{"compound": "tetragonal CuMn₂ScSe₄", "space_group": "P4₂/nmc, tetragonal", "method": "GGA-PBE", "ρ [g/cm3]": 3.99, "energy relative to competing phases [meV/atom]": 15, "cohesive energy per atom [eV per atom]": 4.02}
{"compound": "cubic SnF₃", "space_group": "Pm3̄m, cubic", "system": "treated as non-magnetic", "method": "r2SCAN meta-GGA", "atomic volume [Å3/atom]": 19}
{"compound": "rhombohedral LiCuF₂", "space_group": "R3̄m, rhombohedral", "method": "HSE06 hybrid DFT", "calculated band-gap energy [eV]": 3.6}
{"compound": "RaSrHf2O6", "space_group": "P42/mcm", "method": "r2SCAN meta-GGA", "atomic volume [Å3/atom]": 14}